Computed values

At the DFT-PBEsol level, ZnMg<sub>2</sub>O<sub>3</sub> (Immm) (-0.8% biaxial strain in the (010) plane) (remark: without LO-TO splitting) shows a highest zone-center phonon of 502 cm-1.